Calculated properties

r2SCAN+rVV10 run on cubic gallium phosphide (110) on a cubic aluminum arsenide (110) substrate finished: work of separation (WoS) = 2.00 J m⁻², shortest interfacial contact distance = 2.37 Å, interface dipole potential = 0.148 eV
r2SCAN+rVV10 run on cubic lead sulfide (110) on an orthorhombic RbO (001) substrate finished: work of separation (WoS) = 0.453 J m⁻², shortest interfacial contact distance = 3.42 Å, interface dipole potential = 2.41 eV
DFT-r2SCAN run on Co3Ni (Pmma) finished: formation energy per atom = 0.0 eV per atom
r2SCAN+rVV10 with HSE06 band edges run on cubic silver chloride (100)/tetragonal barium tungstate (001) finished: valence-band edge of AgCl above that of BaWO4 = 2.03 eV, conduction-band edge of AgCl above that of BaWO4 = -1.83 eV
r2SCAN+rVV10 run on cubic copper (111) on a tetragonal lead tetrafluoride (001) substrate finished: shortest interfacial contact distance = 1.96 Å, interface dipole potential = -3.33 eV
r2SCAN+rVV10 run on cubic barium fluoride (110) on an orthorhombic zinc orthostannate (100) [spinel (110)] substrate finished: work of separation (WoS) = 1.34 J m⁻², shortest interfacial contact distance = 2.09 Å, interface dipole potential = -2.56 eV
r2SCAN+rVV10 with HSE06 band edges run on rhombohedral RbYS2 (10-14)/orthorhombic barium titanate (010) finished: valence-band edge of RbYS2 above that of BaTiO3 = 2.06 eV, conduction-band edge of RbYS2 above that of BaTiO3 = 1.77 eV
r2SCAN+rVV10 run on iridium (111) on top of tin dioxide (100) (rutile type) finished: interface spacing = 1.83 Å
r2SCAN+rVV10 run on cubic cadmium fluoride (110) on a cubic gallium nitride (110) substrate finished: work of separation (WoS) = 1.74 J m⁻², shortest interfacial contact distance = 1.90 Å, interface dipole potential = -1.00 eV
r2SCAN+rVV10 with HSE06 band edges run on R-3m Sb(0001) on Fm-3m BaF2(111) (remark: this method failed a lab check: a barrier's change between two metals on one substrate) finished: electron injection barrier = 3.95 eV, hole injection barrier = 4.88 eV
r2SCAN+rVV10 with HSE06 band edges run on cubic tantalum nitride (100)/tetragonal Sr3Ti2O7 (001) (remark: this method failed a lab check: a barrier's change between two metals on one substrate) finished: electron injection barrier = 0.0355 eV, hole injection barrier = 3.42 eV
r2SCAN+rVV10 run on cubic potassium tantalate (110) on a cubic cadmium sulfide (110) substrate finished: work of separation (WoS) = 0.988 J m⁻², shortest interfacial contact distance = 2.49 Å, interface dipole potential = -0.253 eV
r2SCAN+rVV10 run on cubic sodium fluoride (100) on a tetragonal platinum(II) sulfide (101) substrate finished: work of separation (WoS) = 0.413 J m⁻², shortest interfacial contact distance = 2.24 Å, interface dipole potential = -2.28 eV
r2SCAN+rVV10 run on cubic Pd3Sn (111) on a trigonal Ho2O2Se (0001) substrate finished: shortest interfacial contact distance = 2.24 Å, interface dipole potential = 1.02 eV
r2SCAN+rVV10 run on cubic platinum (110) on a monoclinic bismuth vanadate (11-1) substrate (remark: this method failed a lab check: work of separation) finished: work of separation (WoS) = 1.25 J m⁻²
QSGW with the vertex run on CdIn2GeN4 (I-42m) finished: quasiparticle band gap from QSGW including vertex corrections = 1.59 eV, vertex-corrected QSGW direct band gap = 1.59 eV